DFT results

Formula  Symmetry  Functional  Volume [Å³/atom]
orthorhombic AuNi3Sn4  Pmma, #51  r2SCAN  18.4